Relaxed structures from a DFT study of interstitial O near the interface of amorphous HfO2 on amorphous SiO2

They can include metastable forms and reference structures, such as a clean host or a free molecule. Learned potentials proposed many of the starting structures, and made any amorphous part.

A periodic cell (Hf40O151Si35), relaxed in HSE06:
226
Lattice="11 0 0 0 11 0 0 0 24.3671" pbc="T T T"
O 7.025 3.669 0.047
Hf 8.032 7.361 0.115
Si 7.977 2.345 0.162
Hf 3.319 10.767 0.179
O 1.232 3.247 0.541
O 0.78 8.748 0.557
O 7.005 1.212 0.862
Hf 4.318 7.595 0.884
O 9.313 2.78 1.025
Hf 10.611 4.588 1.099
O 6.233 7.992 1.223
O 1.661 0.247 1.254
O 8.752 5.8 1.396
O 8.973 8.688 1.428
Hf 10.819 10.426 1.394
Hf 7.242 10.077 1.48
O 3.957 0.912 1.845
O 3.458 9.271 1.834
O 8.983 0.134 1.98
Hf 2.191 2.082 2.075
O 0.649 5.828 2.28
O 4.128 3.384 2.548
O 3.442 6.694 2.469
Hf 5.614 1.954 2.682
O 0.135 1.325 2.825
O 7.351 2.986 2.779
O 5.79 10.816 2.901
Hf 7.894 4.922 3.044
O 0.165 9.097 2.983
Hf 9.239 1.876 3.093
O 9.81 4.094 3.149
Hf 1.594 7.589 3.211
O 1.458 3.402 3.434
Hf 9.299 8.287 3.431
O 7.521 9.197 3.353
Hf 3.668 10.436 3.458
Hf 4.004 5.093 3.697
O 6.008 5.418 3.674
O 2.519 0.997 3.907
Hf 0.343 4.954 4.321
O 8.257 6.61 4.259
O 8.174 0.628 4.365
O 10.868 7.069 4.392
O 2.724 8.744 4.425
O 5.4 1.711 4.644
O 2.16 5.95 4.577
Hf 6.598 10.233 4.835
Hf 1.142 1.949 5.038
O 7.99 3.925 5.02
O 10.071 2.255 5.164
O 4.594 10.234 5.195
O 3.866 3.9 5.347
O 9.313 9.072 5.325
O 6.098 8.308 5.444
O 4.492 6.357 5.519
Hf 6.556 6.398 5.561
O 0.316 0.122 5.739
O 1.237 3.88 5.836
O 10.136 5.312 6.031
Hf 9.216 0.304 6.069
Hf 4.078 8.419 6.135
O 7.388 4.514 6.18
Hf 9.854 7.309 6.264
Hf 4.461 2.21 6.36
O 2.44 1.669 6.641
Hf 2.72 5.158 6.593
Hf 9.242 3.546 6.688
O 7.289 10.679 6.678
O 8.018 6.928 7.047
O 8.417 1.804 7.173
O 0.483 8.026 7.154
Hf 0.811 10.065 7.321
O 3.101 7.034 7.4
O 2.771 9.742 7.36
O 4.895 0.547 7.53
O 5.885 2.847 7.661
O 9.782 10.317 7.791
O 5.059 8.726 7.907
O 10.985 3.081 8.019
O 3.417 3.708 7.951
O 1.252 5.491 8.06
Hf 6.776 0.979 8.241
O 5.775 5.79 8.171
Hf 1.838 2.274 8.537
O 8.831 4.255 8.588
O 0.856 0.511 8.726
Hf 1.696 7.391 8.827
Hf 7.766 6.04 8.888
Hf 4.038 10.339 8.95
O 9.78 6.527 9.239
Hf 5.105 4.021 9.261
Hf 10.813 4.667 9.307
Hf 4.914 7.369 9.369
O 3.33 1.283 9.506
O 0.443 8.944 9.568
O 6.112 10.442 9.582
O 8.431 1.158 9.664
O 3.19 8.498 9.666
O 6.953 7.586 9.833
Hf 10.063 10.857 9.759
O 3.725 5.829 9.942
O 5.965 2.214 10.098
O 6.865 4.644 10.201
O 1.386 3.533 10.293
O 1.031 6.257 10.522
Hf 7.974 2.956 10.595
O 9.065 9.298 10.655
Hf 10.396 7.703 10.884
O 3.986 3.658 11.025
O 9.855 3.71 10.951
Hf 7.058 9.352 11
O 10.818 0.9 11.199
O 5.13 8.343 11.305
O 3.919 10.596 11.267
Hf 4.216 1.679 11.4
Hf 2.589 5.074 11.479
Hf 0.284 2.616 11.927
O 8.985 6.655 11.902
Si 4.188 9.318 12.215
O 7.327 10.891 12.167
O 2.381 1.894 12.356
O 7.846 2.441 12.451
O 0.344 7.932 12.57
O 5.431 1.564 12.927
O 1.047 4.359 12.99
O 3.501 5.915 13.02
O 7.266 8.211 12.986
O 2.923 8.716 13.012
Si 6.997 1.192 13.053
Si 8.401 7.057 13.324
O 5.214 9.738 13.43
O 0.345 1.946 13.814
Si 1.863 1.442 13.858
O 1.954 10.87 14
O 7.72 5.851 14.145
Si 0.054 7.629 14.117
Si 6.177 8.674 14.159
O 9.667 4.168 14.287
O 9.452 7.801 14.311
Si 0.259 4.583 14.438
Si 4.34 6.048 14.385
O 5.379 7.312 14.429
Si 2.291 9.366 14.37
O 7.449 0.913 14.58
O 5.081 4.619 14.615
O 0.436 6.167 14.643
O 2.824 2.158 14.914
O 0.963 8.667 14.94
Si 8.413 4.772 15.142
O 7.067 9.386 15.304
O 3.375 9.332 15.561
O 7.236 3.822 15.753
O 0.729 3.919 15.832
O 3.493 6.298 15.759
Si 7.685 10.854 15.75
Si 5.62 3.915 15.976
O 9.235 10.918 16.247
O 4.967 2.461 16.288
Si 3.418 2.013 16.405
O 9.123 5.497 16.395
O 0.327 1.46 16.849
O 3.121 0.535 16.949
Si 3.369 9.959 17.043
O 6.867 0.274 17.069
Si 0.917 2.97 17.122
O 5.081 4.821 17.226
Si 4.225 6.208 17.209
Si 10.029 0.679 17.446
O 2.518 2.946 17.377
O 5.355 7.335 17.455
O 4.799 9.818 17.687
Si 8.965 5.745 17.971
O 2.38 9.108 17.988
O 9.166 1.833 18.216
Si 6.179 10.374 18.194
O 3.115 6.508 18.347
O 7.666 6.585 18.261
O 0.184 3.48 18.479
O 10.243 6.562 18.495
Si 6.463 7.53 18.614
O 7.021 9.047 18.58
O 10.397 10.611 18.609
O 8.743 4.357 18.75
Si 2.615 7.899 19.048
Si 9.705 3.117 19.055
O 5.952 0.274 19.493
O 1.235 7.619 19.766
Si 10.694 7.245 19.878
O 5.91 7.114 20.078
Si 9.888 10.215 20.099
O 3.664 8.39 20.193
O 9.879 8.607 20.209
O 8.406 10.773 20.399
Si 7.005 0.515 20.673
O 9.662 2.872 20.666
O 7.19 2.099 20.788
O 10.487 6.177 21.082
Si 4.724 7.55 21.087
O 10.874 10.893 21.192
Si 8.346 2.856 21.616
O 3.93 6.275 21.68
O 7.801 4.326 21.99
O 6.332 10.953 22.017
O 5.406 8.479 22.246
Si 0.41 0.339 22.639
O 0.973 1.874 22.577
O 5.194 4.223 22.646
Si 10.669 6.576 22.642
O 1.017 7.524 22.62
O 2.594 4.105 22.749
Si 3.87 5.139 22.849
O 1.712 10.291 22.944
O 8.529 2.042 23.017
Si 6.135 9.717 22.999
Si 6.68 4.618 23.132
O 9.418 7.428 23.129
Si 1.984 2.787 23.474
Si 1.571 8.695 23.546
O 6.76 6.144 23.567
O 10.807 5.325 23.664
O 3.167 8.62 23.831
O 7.501 9.326 23.775
O 10.447 0.052 23.871
O 3.116 1.764 24.011
O 3.911 5.917 24.254
O 5.266 10.238 24.277

A periodic cell (Hf40O151Si35, charge -1, net moment 1 μB), relaxed in HSE06:
226
Lattice="11 0 0 0 11 0 0 0 24.3671" pbc="T T T"
Hf 8.021 7.641 0.024
Si 8.023 2.471 0.22
O 7.281 3.937 0.166
Hf 3.39 10.6 0.337
O 1.324 3.211 0.438
O 6.93 1.434 0.857
O 6.261 8.325 0.983
O 1.089 8.578 0.972
O 9.388 2.766 1.081
Hf 4.524 7.317 1.088
Hf 10.815 4.375 1.23
O 9.027 9.018 1.253
O 1.707 0.244 1.422
Hf 7.182 10.254 1.38
Hf 10.743 10.544 1.601
O 8.507 6.538 1.737
O 8.866 0.33 1.943
O 4.05 0.894 1.89
O 3.803 9.292 1.913
Hf 2.393 2.153 1.976
O 5.632 5.863 2.211
O 0.57 5.897 2.258
O 4.056 3.382 2.532
O 3.247 6.74 2.555
Hf 5.617 2 2.745
O 7.299 3.109 2.895
Hf 7.452 5.186 2.917
O 10.95 1.162 3.042
O 5.882 10.91 2.969
Hf 9.091 1.986 3.138
O 1.129 3.421 3.132
O 9.569 4.301 3.057
Hf 1.422 7.657 3.103
Hf 9.085 8.092 3.127
O 7.409 9.11 3.145
O 10.913 9.133 3.057
Hf 3.687 10.488 3.495
Hf 4.173 5.197 3.635
O 2.538 1.143 3.869
O 8.064 0.65 4.349
Hf 0.13 5.014 4.252
O 10.639 7.078 4.285
O 6.063 4.848 4.428
O 7.999 6.555 4.362
O 2.607 8.855 4.372
O 1.91 5.997 4.634
O 5.268 1.788 4.654
Hf 0.995 1.927 4.844
Hf 6.685 10.021 4.792
O 9.876 2.364 5.121
O 8.962 9.094 5.2
O 4.665 10.182 5.174
O 3.623 3.905 5.266
O 4.338 6.38 5.423
O 6.024 8.168 5.434
O 0.185 0.185 5.658
O 0.936 3.817 5.746
Hf 6.444 6.244 5.84
Hf 9.097 0.354 6.032
O 9.922 5.352 5.986
Hf 4.003 8.394 6.044
Hf 9.685 7.446 6.103
Hf 4.328 2.272 6.304
Hf 2.534 5.18 6.44
O 2.308 1.651 6.583
O 7.713 4.617 6.651
O 7.224 10.709 6.665
Hf 9.553 3.523 6.833
O 0.363 8.075 7.036
O 8.005 7.044 7.111
O 8.4 1.891 7.155
Hf 0.764 10.105 7.193
O 3.031 6.994 7.343
O 2.708 9.698 7.333
O 4.804 0.603 7.527
O 5.851 2.912 7.539
O 9.748 10.303 7.713
O 5 8.693 7.84
O 3.342 3.679 7.908
O 1.128 5.504 8.016
O 5.739 5.804 8.009
Hf 6.711 1.013 8.177
O 0.054 3.066 8.154
Hf 1.877 2.211 8.507
O 0.82 0.47 8.66
Hf 1.617 7.417 8.712
O 8.967 4.154 8.779
Hf 7.815 5.923 8.788
Hf 4.016 10.284 8.898
Hf 5.068 3.988 9.199
Hf 4.907 7.322 9.298
O 9.756 6.467 9.36
O 3.292 1.209 9.535
Hf 10.88 4.68 9.475
O 0.407 8.93 9.528
O 6.09 10.391 9.502
O 8.425 1.128 9.604
O 3.165 8.421 9.622
Hf 10.056 10.807 9.693
O 6.943 7.468 9.777
O 3.82 5.732 9.917
O 5.949 2.167 9.998
O 6.835 4.584 10.084
O 1.447 3.515 10.36
Hf 8.041 2.935 10.505
O 1.093 6.259 10.507
O 9.062 9.239 10.612
Hf 10.425 7.698 10.906
Hf 7.049 9.272 10.89
O 4.022 3.591 11.017
O 10.834 0.842 11.138
O 9.908 3.639 11.063
O 5.137 8.29 11.27
O 3.93 10.532 11.267
Hf 4.262 1.615 11.375
Hf 2.646 5.025 11.452
Hf 0.346 2.513 11.948
O 9.12 6.582 11.993
O 7.319 10.815 12.052
Si 4.231 9.267 12.216
O 2.449 1.82 12.381
O 7.864 2.376 12.357
O 0.408 7.983 12.577
O 5.481 1.491 12.905
O 7.321 8.134 12.929
Si 7.053 1.114 12.961
O 1.072 4.287 13.01
O 3.534 5.855 13.012
O 3.014 8.654 13.085
Si 8.486 7.045 13.368
O 5.282 9.685 13.413
O 0.404 1.814 13.824
Si 1.946 1.387 13.888
Si 0.124 7.641 14.115
Si 6.243 8.599 14.104
O 2.125 10.829 14.094
O 7.793 5.882 14.244
O 9.682 4.134 14.329
O 9.525 7.846 14.331
Si 0.277 4.561 14.433
Si 4.368 6.009 14.373
O 5.42 7.257 14.394
O 7.61 0.797 14.453
Si 2.42 9.313 14.455
O 5.105 4.585 14.636
O 0.452 6.15 14.608
O 2.856 2.178 14.941
O 1.067 8.621 14.98
Si 8.457 4.758 15.206
O 7.173 9.271 15.237
O 3.514 6.295 15.739
O 3.481 9.276 15.68
Si 7.697 10.774 15.673
O 7.257 3.82 15.801
O 0.749 3.891 15.828
Si 5.639 3.927 16.02
Si 3.416 2.015 16.442
O 4.958 2.497 16.375
O 9.157 10.872 16.392
O 9.19 5.433 16.477
O 6.631 0.198 16.791
O 3.124 0.518 16.941
O 0.269 1.445 16.891
Si 0.881 2.954 17.13
Si 3.374 9.951 17.148
O 5.12 4.884 17.241
Si 4.237 6.255 17.195
O 2.478 2.907 17.42
O 5.339 7.419 17.428
Si 10.003 0.651 17.544
Si 8.941 5.718 18.038
O 2.331 9.098 18.037
O 4.705 9.889 18.007
Si 6.186 10.438 18.122
O 7.656 6.62 18.198
O 9.142 1.804 18.319
O 3.115 6.523 18.33
O 0.128 3.505 18.46
O 7.054 9.117 18.488
O 10.21 6.479 18.65
Si 6.476 7.601 18.568
O 10.437 10.608 18.711
O 8.665 4.333 18.814
Si 9.682 3.124 19.103
Si 2.594 7.879 19.086
O 6.26 0.524 19.271
O 1.229 7.573 19.824
O 5.943 7.206 20.04
Si 10.695 7.19 20.006
O 3.631 8.339 20.242
Si 9.954 10.169 20.206
O 9.862 8.557 20.266
O 8.516 10.82 20.529
Si 7.114 0.611 20.612
O 9.743 2.927 20.721
O 7.287 2.186 20.833
Si 4.762 7.557 21.099
O 10.582 6.147 21.242
O 0.005 10.706 21.313
Si 8.424 2.942 21.677
O 4.077 6.213 21.687
O 6.209 10.985 21.765
O 7.906 4.425 22.029
O 5.407 8.543 22.214
O 1.175 1.67 22.572
O 2.751 3.969 22.666
Si 0.536 0.163 22.765
O 5.352 4.214 22.751
Si 10.713 6.505 22.823
Si 3.973 5.076 22.863
Si 6.109 9.848 22.879
O 1.137 7.319 22.954
O 8.556 2.132 23.081
Si 6.809 4.751 23.189
O 9.543 7.511 23.18
O 1.767 10.068 23.185
Si 2.127 2.677 23.428
O 6.809 6.297 23.532
O 7.537 9.557 23.581
O 10.649 5.237 23.835
Si 1.736 8.479 23.867
O 10.543 0.023 23.987
O 3.341 8.47 24.028
O 5.293 10.514 24.112
O 3.193 1.733 24.175
O 3.881 5.818 24.27

A periodic cell (Hf40O151Si35, charge -1, net moment 1 μB), relaxed in HSE06:
226
Lattice="11 0 0 0 11 0 0 0 24.3671" pbc="T T T"
Hf 8.043 7.677 0.028
Si 8.065 2.492 0.227
O 7.349 3.975 0.186
Hf 3.405 10.638 0.327
O 1.366 3.236 0.386
O 6.949 1.461 0.817
Hf 4.556 7.332 1.048
O 6.273 8.37 0.952
O 1.123 8.597 0.971
O 9.431 2.761 1.101
Hf 10.858 4.372 1.225
O 9.031 9.07 1.252
Hf 7.187 10.299 1.348
O 1.707 0.302 1.418
Hf 10.738 10.588 1.601
O 8.522 6.592 1.753
O 4.07 0.939 1.888
Hf 2.423 2.209 1.948
O 3.826 9.348 1.899
O 8.856 0.362 1.966
O 0.612 5.914 2.224
O 5.663 5.9 2.211
O 3.266 6.792 2.496
O 4.052 3.438 2.579
Hf 5.612 2.049 2.77
O 7.317 3.118 2.879
Hf 7.491 5.205 2.913
O 5.933 10.976 2.936
O 1.062 3.413 3
O 10.926 9.167 3.028
O 10.918 1.106 3.125
O 9.578 4.334 3.063
Hf 1.447 7.7 3.051
Hf 9.115 8.138 3.133
O 7.377 9.085 3.13
Hf 9.107 2.024 3.163
Hf 3.675 10.518 3.482
Hf 4.209 5.297 3.646
O 2.53 1.191 3.858
Hf 0.205 5.026 4.203
O 10.712 7.093 4.234
O 8.064 0.689 4.379
O 6.14 4.835 4.416
O 8.072 6.555 4.405
O 2.575 8.922 4.351
O 2.066 5.943 4.584
O 5.213 1.765 4.666
Hf 6.746 10.103 4.722
Hf 0.954 1.854 4.861
O 4.64 6.753 5.126
O 4.729 10.106 5.092
O 9.857 2.395 5.159
O 8.994 9.108 5.157
O 3.864 4.098 5.43
O 1.091 3.768 5.601
O 0.173 0.159 5.745
O 6.182 8.199 5.656
Hf 6.58 6.138 5.892
O 10.098 5.34 5.963
Hf 9.096 0.353 6.078
Hf 9.699 7.396 6.066
Hf 3.98 8.454 6.084
Hf 4.303 2.268 6.344
Hf 2.436 5.065 6.484
O 2.304 1.639 6.59
O 7.208 10.678 6.653
Hf 9.334 3.586 6.84
O 7.683 4.69 6.834
O 0.362 8.016 7.023
O 8.057 7.136 7.143
O 8.34 1.854 7.181
O 2.999 6.932 7.179
Hf 0.699 10.032 7.282
O 2.663 9.671 7.364
O 4.774 0.531 7.51
O 5.78 2.832 7.61
O 9.688 10.281 7.754
O 3.286 3.637 7.945
O 4.965 8.671 7.86
O 5.686 5.814 8.009
O 0.027 3.103 8.056
O 1.148 5.46 8.073
Hf 6.667 0.966 8.191
Hf 1.811 2.181 8.519
O 0.756 0.457 8.708
Hf 7.811 5.857 8.734
Hf 1.654 7.366 8.681
O 8.935 4.075 8.853
Hf 3.991 10.262 8.934
Hf 5.033 3.967 9.216
Hf 4.935 7.29 9.322
O 9.741 6.398 9.359
O 3.263 1.178 9.534
Hf 10.849 4.62 9.482
O 0.421 8.871 9.466
O 6.065 10.355 9.514
O 8.392 1.117 9.63
O 3.17 8.369 9.609
Hf 9.989 10.821 9.735
O 6.946 7.441 9.769
O 3.789 5.72 9.908
O 5.924 2.14 10.043
O 6.791 4.576 10.087
O 1.409 3.455 10.355
Hf 7.993 2.928 10.531
O 1.084 6.227 10.512
O 9.068 9.205 10.608
Hf 10.44 7.658 10.874
Hf 7.053 9.225 10.892
O 3.989 3.571 11.022
O 9.888 3.597 11.097
O 10.799 0.789 11.202
O 5.137 8.268 11.294
O 3.912 10.502 11.275
Hf 4.242 1.592 11.378
Hf 2.615 5.005 11.457
Hf 0.323 2.476 11.974
O 9.141 6.569 11.995
O 7.31 10.797 12.03
Si 4.239 9.252 12.238
O 2.431 1.798 12.39
O 7.829 2.366 12.384
O 0.411 8 12.549
O 5.455 1.447 12.912
O 7.331 8.123 12.922
Si 7.031 1.082 12.956
O 1.071 4.267 13
O 3.524 5.843 13.001
O 3.028 8.642 13.118
Si 8.506 7.043 13.364
O 5.295 9.676 13.428
Si 1.95 1.381 13.908
O 0.407 1.801 13.858
Si 0.137 7.651 14.088
Si 6.255 8.579 14.104
O 2.149 10.826 14.125
O 7.807 5.888 14.247
O 9.686 4.129 14.324
O 9.54 7.855 14.32
O 7.609 0.757 14.436
Si 0.279 4.563 14.42
Si 4.362 6 14.36
O 5.425 7.239 14.377
Si 2.437 9.309 14.485
O 5.099 4.577 14.63
O 0.459 6.152 14.567
O 2.865 2.188 14.945
O 1.074 8.614 14.977
Si 8.466 4.758 15.205
O 7.191 9.236 15.241
O 3.511 6.301 15.725
O 3.49 9.274 15.717
Si 7.686 10.752 15.668
O 7.258 3.828 15.8
O 0.758 3.906 15.818
Si 5.641 3.939 16.02
Si 3.416 2.028 16.45
O 4.957 2.516 16.395
O 9.132 10.879 16.411
O 9.209 5.425 16.474
O 6.579 0.178 16.745
O 3.126 0.53 16.947
O 0.254 1.463 16.884
Si 0.875 2.969 17.122
O 5.132 4.916 17.23
Si 4.238 6.279 17.18
Si 3.379 9.968 17.178
O 2.469 2.917 17.422
O 5.329 7.456 17.41
Si 9.992 0.669 17.545
Si 8.94 5.735 18.027
O 7.654 6.645 18.144
O 2.328 9.116 18.059
O 4.693 9.931 18.071
Si 6.185 10.464 18.117
O 9.133 1.826 18.317
O 3.119 6.539 18.318
O 0.117 3.531 18.444
Si 6.481 7.626 18.538
O 7.058 9.143 18.472
O 10.2 6.497 18.652
O 10.441 10.632 18.711
O 8.654 4.357 18.815
Si 9.676 3.148 19.094
Si 2.597 7.885 19.092
O 6.332 0.583 19.227
O 1.233 7.569 19.826
O 5.963 7.224 20.014
Si 10.695 7.203 20.007
O 3.637 8.332 20.25
Si 9.968 10.187 20.206
O 9.87 8.576 20.263
O 8.539 10.845 20.544
Si 7.134 0.633 20.602
O 9.752 2.948 20.71
O 7.295 2.202 20.872
Si 4.788 7.558 21.084
O 10.582 6.166 21.246
O 0.028 10.712 21.309
Si 8.448 2.967 21.684
O 4.13 6.197 21.661
O 6.195 10.964 21.704
O 7.937 4.454 22.036
O 5.43 8.533 22.21
O 1.21 1.677 22.546
O 2.802 3.968 22.622
Si 0.554 0.181 22.758
O 5.401 4.215 22.776
Si 4.018 5.074 22.844
Si 10.732 6.52 22.827
Si 6.118 9.858 22.852
O 1.157 7.338 22.95
O 8.613 2.171 23.09
Si 6.852 4.774 23.207
O 9.572 7.534 23.195
O 1.783 10.087 23.189
Si 2.165 2.687 23.391
O 6.831 6.319 23.55
O 7.552 9.591 23.555
O 10.675 5.248 23.828
Si 1.761 8.497 23.861
O 10.557 0.056 23.98
O 3.366 8.493 24.018
O 5.299 10.541 24.075
O 3.231 1.751 24.151
O 3.908 5.827 24.244

A periodic cell (Hf40O151Si35, charge -2), relaxed in HSE06:
226
Lattice="11 0 0 0 11 0 0 0 24.3671" pbc="T T T"
Hf 8.049 7.666 0.04
Si 8.05 2.486 0.234
O 7.318 3.957 0.165
O 1.364 3.225 0.412
Hf 3.399 10.62 0.351
O 6.944 1.455 0.852
O 6.275 8.349 0.965
O 1.102 8.626 0.956
O 9.415 2.775 1.092
Hf 4.547 7.333 1.092
Hf 10.862 4.378 1.262
O 9.055 9.05 1.253
O 1.708 0.302 1.401
Hf 7.198 10.277 1.389
Hf 10.755 10.574 1.601
O 8.526 6.579 1.75
O 8.875 0.354 1.945
O 4.068 0.917 1.897
O 3.813 9.323 1.922
Hf 2.426 2.194 1.97
O 0.6 5.93 2.241
O 5.672 5.894 2.216
O 4.084 3.409 2.541
O 3.284 6.765 2.557
Hf 5.637 2.014 2.765
O 7.316 3.13 2.894
Hf 7.503 5.215 2.934
O 1.098 3.437 3.042
O 5.905 10.923 2.967
O 10.937 1.153 3.086
O 9.584 4.336 3.06
Hf 1.448 7.676 3.117
Hf 9.127 8.132 3.145
O 7.418 9.107 3.129
O 10.95 9.169 3.051
Hf 9.102 2.01 3.161
Hf 3.7 10.519 3.512
Hf 4.227 5.23 3.651
O 2.53 1.177 3.865
Hf 0.175 5.038 4.265
O 10.681 7.108 4.268
O 8.069 0.671 4.357
O 6.125 4.868 4.427
O 8.071 6.564 4.4
O 2.625 8.885 4.372
O 1.958 6.031 4.609
O 5.255 1.776 4.658
Hf 6.707 9.996 4.796
Hf 0.97 1.933 4.855
O 9.858 2.439 5.142
O 8.982 9.111 5.17
O 4.689 10.181 5.171
O 3.722 3.929 5.282
O 4.374 6.383 5.433
O 6.047 8.163 5.444
O 1.102 3.829 5.645
O 0.159 0.207 5.683
Hf 6.505 6.215 5.886
O 10.055 5.369 5.994
Hf 4.032 8.389 6.043
Hf 9.079 0.378 6.054
Hf 9.671 7.427 6.104
Hf 4.301 2.253 6.316
Hf 2.574 5.18 6.428
O 2.291 1.629 6.577
O 7.217 10.688 6.666
Hf 9.291 3.617 6.834
O 7.651 4.738 6.833
O 0.348 8.08 7.041
O 8.319 1.878 7.161
O 8.01 7.181 7.15
Hf 0.735 10.104 7.204
O 3.015 7.018 7.318
O 2.677 9.703 7.337
O 4.778 0.549 7.51
O 5.772 2.846 7.595
O 9.721 10.309 7.723
O 4.977 8.695 7.848
O 3.307 3.674 7.898
O 0.012 3.113 8.046
O 1.164 5.501 8.027
O 5.661 5.817 8.033
Hf 6.664 0.98 8.186
Hf 1.814 2.225 8.477
O 0.78 0.479 8.674
Hf 7.781 5.874 8.718
Hf 1.605 7.41 8.693
O 8.931 4.106 8.837
Hf 3.966 10.279 8.894
Hf 5.033 3.979 9.201
O 9.733 6.429 9.335
Hf 4.888 7.318 9.302
Hf 10.864 4.655 9.428
O 3.257 1.217 9.515
O 0.378 8.918 9.529
O 6.051 10.376 9.514
O 8.397 1.112 9.613
O 3.139 8.418 9.626
Hf 10.023 10.791 9.704
O 6.907 7.45 9.769
O 3.777 5.735 9.928
O 5.923 2.148 10.034
O 6.795 4.569 10.08
O 1.412 3.491 10.335
Hf 8.009 2.926 10.507
O 1.061 6.241 10.505
O 9.036 9.213 10.609
Hf 10.395 7.661 10.877
Hf 7.023 9.24 10.869
O 3.983 3.585 11.018
O 9.892 3.621 11.067
O 10.8 0.81 11.165
O 5.111 8.287 11.295
O 3.891 10.532 11.277
Hf 4.243 1.608 11.354
Hf 2.608 5.022 11.439
Hf 0.32 2.496 11.932
O 9.094 6.568 12.001
O 7.279 10.787 12.05
Si 4.207 9.273 12.224
O 2.424 1.811 12.378
O 7.842 2.358 12.365
O 0.379 7.975 12.557
Si 7.02 1.094 12.948
O 5.45 1.478 12.905
O 7.294 8.128 12.934
O 1.044 4.277 13.001
O 3.497 5.85 13.014
O 2.987 8.659 13.095
Si 8.464 7.046 13.368
O 5.246 9.687 13.438
O 0.383 1.82 13.827
Si 1.923 1.391 13.883
Si 0.101 7.638 14.094
Si 6.217 8.595 14.102
O 2.1 10.835 14.122
O 9.656 4.13 14.334
O 7.774 5.891 14.262
O 9.505 7.85 14.328
O 7.586 0.78 14.443
Si 0.252 4.556 14.417
Si 4.338 6.008 14.366
O 5.393 7.252 14.394
Si 2.394 9.315 14.463
O 5.082 4.587 14.637
O 0.424 6.146 14.594
O 2.836 2.183 14.938
O 1.04 8.614 14.972
Si 8.44 4.762 15.213
O 7.148 9.26 15.245
O 3.492 6.295 15.74
O 3.449 9.271 15.696
Si 7.671 10.767 15.665
O 7.237 3.826 15.81
O 0.729 3.896 15.818
Si 5.62 3.934 16.02
Si 3.395 2.021 16.436
O 4.936 2.506 16.38
O 9.129 10.87 16.395
O 9.181 5.427 16.488
O 6.603 0.202 16.779
O 3.112 0.525 16.944
O 0.244 1.448 16.883
Si 0.859 2.957 17.117
O 5.106 4.894 17.242
Si 4.226 6.266 17.19
Si 3.359 9.96 17.157
O 2.454 2.91 17.415
O 5.331 7.43 17.416
Si 9.981 0.652 17.539
Si 8.931 5.721 18.046
O 4.691 9.904 18.02
O 2.319 9.113 18.058
Si 6.174 10.451 18.119
O 7.648 6.63 18.192
O 9.123 1.808 18.315
O 3.114 6.539 18.332
O 0.107 3.511 18.447
O 7.045 9.129 18.477
Si 6.468 7.613 18.557
O 10.196 6.479 18.668
O 10.427 10.614 18.705
O 8.648 4.337 18.824
Si 9.667 3.125 19.101
Si 2.59 7.889 19.098
O 6.274 0.541 19.263
O 1.225 7.568 19.828
O 5.938 7.221 20.029
Si 10.692 7.191 20.022
Si 9.96 10.178 20.209
O 3.627 8.347 20.253
O 9.868 8.566 20.271
O 8.521 10.826 20.532
Si 7.118 0.616 20.614
O 9.747 2.921 20.715
O 7.293 2.189 20.848
Si 4.768 7.569 21.103
O 10.588 6.153 21.258
O 0.019 10.722 21.302
Si 8.437 2.944 21.686
O 4.094 6.217 21.682
O 6.203 10.979 21.75
O 7.93 4.434 22.023
O 5.42 8.548 22.214
O 1.21 1.679 22.552
O 2.79 3.975 22.648
Si 0.56 0.178 22.757
O 5.387 4.233 22.75
Si 10.736 6.511 22.845
Si 4.003 5.085 22.863
Si 6.118 9.856 22.884
O 1.161 7.331 22.951
O 8.578 2.143 23.089
Si 6.845 4.771 23.192
O 9.572 7.527 23.193
O 1.79 10.083 23.165
Si 2.163 2.683 23.415
O 6.85 6.317 23.524
O 7.553 9.578 23.572
O 10.681 5.244 23.848
Si 1.754 8.501 23.861
O 10.562 0.045 23.973
O 3.359 8.484 24.032
O 5.298 10.531 24.104
O 3.237 1.743 24.154
O 3.911 5.829 24.267
